DFT results

Q: What does r²SCAN give for WFe4Pt (space group F-43m)?
A: The CIELAB lightness is 81, the a* (CIELAB colour) is -1, the CIE 1976 b* coordinate is 2 and the C* value in CIELAB color space is 2.

Q: What does r²SCAN+rVV10 give for Br4 I2 Se1 Tl2 (space group I4/m)?
A: The 4p orbital population per Br atom (occupied states) is 5.3 and the VBM-referenced center of mass of the occupied Br 4p partial DOS is -1.64 eV.

Q: What does r²SCAN give for H1 Li1 O6 V2 (space group C2/c)?
A: The V/N is 12 Å^3/atom.

Q: What does r²SCAN+U shifted to the HSE06 gap give for Ba2 Co1 O6 Te1 (space group C2/m)?
A: The refractive index na at 589 nm is 2.02, the real part of the refractive index for E ∥ b at 589 nm is 2.02 and the refractive index at 589 nm for light polarized along c is 2.03.

Task: estimate the r²SCAN+U result for O12 Pu3 Rb2 Ti1 (space group R-3).
Answer: 3d orbital population per Ti atom (occupied states) 1.8, VBM-referenced center of mass of the occupied Ti 3d partial DOS -3.59 eV, 2p orbital population per O atom (occupied states) 4.5 and VBM-referenced center of mass of the occupied O 2p partial DOS -2.80 eV

Q: What does r²SCAN give for Cu1 Ni6 Sn1 (space group P-6m2)?
A: The second-order elastic constant C11 is 279 GPa, the second-order elastic constant C12 is 156 GPa, the second-order elastic constant C13 is 120 GPa, the second-order elastic constant C33 is 333 GPa and the second-order elastic constant C44 is 61.3 GPa.

Q: What does r²SCAN+U give for Ba2 Fe2 O5 (space group P4/mmm)?
A: The in-plane (ab) electron effective mass is 0.95 m₀ and the electron effective mass along c is 0.61 m₀.

Q: What does r²SCAN give for C1 Ni1 Zr3 (space group Cmcm)?
A: The ρλ figure of merit along the worst transport axis is 28.6 ×10⁻¹⁶ Ω m².

Task: estimate the r²SCAN+rVV10 result for C5H4CuNS (space group C2/c).
Answer: electron effective mass m* 10.00 m₀

Task: estimate the r²SCAN result for B4 La2 Ru5 (space group Fmmm).
Answer: lanthanum electric field gradient (Vzz) -22.1 ×10²¹ V/m², La quadrupolar asymmetry parameter ηQ 0.82, abs(CQ) for La 110 MHz, highest-frequency La NQR line 21.9 MHz, boron electric field gradient (Vzz) 0.85 ×10²¹ V/m² and B quadrupolar asymmetry parameter ηQ 0.30

Task: estimate the r²SCAN result for In2 Mg2 Ni3 (space group R3m).
Answer: hyperbolic spectral bandwidth Δ(ħω) 0.00 eV and ⟨ε2^inter⟩ (800–2500 nm) 35

Q: What does HSE give for Al1 Cr1 O6 Sb1 (space group P42nm)?
A: The calculated smallest valence-to-conduction band separation at the same k-point is 2.24 eV and the calculated electronic band gap Eg with SOC included is 2.07 eV.

Task: estimate the r²SCAN+U result for Cr1 F6 Ti1 (space group P-1).
Answer: average QTAIM charge of Cr 2.10 e, average QTAIM charge of Ti 2.26 e and average QTAIM charge of F -0.73 e

Task: estimate the r²SCAN+rVV10 shifted to the HSE06 gap result for C16H16ClNO3S (space group P21).
Answer: direct absorption edge (α = 1 μm⁻¹) 4.28 eV, calculated onset energy in excess of the band gap Eg 0.03 eV, direct absorption edge (α = 10 μm⁻¹) 5.06 eV, α at 589 nm (direct transitions only) 0.00 per μm and photovoltaic efficiency limit of a 0.5 μm film from direct optical transitions 0.0 %

Q: What does HSE give for Co1 La8 Mn7 O24 (space group Pm-3m)?
A: The calculated bandgap is 0.0 eV.

Q: What does r²SCAN give for the 99Ru Mössbauer spectrum of CoRuS4 (space group P21/c)?
A: The δIS (Ru, rel. to Ru metal) is -0.43 mm/s, the electric quadrupole interaction parameter eQV_zz for ruthenium is -0.26 mm/s, the ruthenium electric field gradient (Vzz) is -3.31 ×10²¹ V/m² and the Ru quadrupolar asymmetry parameter ηQ is 0.62.

Q: What does r²SCAN give for Hf2WSi2 (space group P4/mbm)?
A: The reflectance at a wavelength of 450 nm is 48 %, the reflectance at a wavelength of 550 nm is 49 %, the reflectance at a wavelength of 633 nm is 51 % and the reflectance at a wavelength of 650 nm is 52 %.

Task: estimate the r²SCAN result for Ba2InSn7 (space group P-4m2).
Answer: ρλ figure of merit along the worst transport axis 101 ×10⁻¹⁶ Ω m²

Task: estimate the r²SCAN result for Ag2 F8 Rh1 Tl1 (space group P2/m).
Answer: enthalpy of formation -1.6 eV atom⁻¹

Task: estimate the r²SCAN result for Cr2MnPd9 (space group P4/mmm).
Answer: net magnetization 0.0 μ_B/atom

Q: What does r²SCAN+rVV10 give for RbNaLa2Br8 (space group P2/m)?
A: The V/N is 37 Å^3/atom.

Q: What does r²SCAN give for Sr2MgZn4Ge3 (space group P-4m2)?
A: The second-order elastic constant C11 is 113 GPa, the second-order elastic constant C12 is 30.1 GPa, the second-order elastic constant C13 is 33.8 GPa, the second-order elastic constant C33 is 114 GPa, the second-order elastic constant C44 is 43.8 GPa and the second-order elastic constant C66 is 39.1 GPa.

Task: estimate the r²SCAN result for Fe1 Hf3 Pd12 (space group P4/mmm).
Answer: V/N 15 Å^3/atom

Q: What does r²SCAN give for Be2SiO4 (space group R-3)?
A: The n-type DOS effective mass is 0.51 m₀, the effective density of states for electrons at T = 300 K is 9.2e+18 per cm³, the E_CB2 − E_CB1 is 2.29 eV, the hole effective mass mh* is 3.7 m₀, the hole density-of-states effective mass is 5.3 m₀ and the effective DOS Nv (T = 300 K) is 3e+20 per cm³.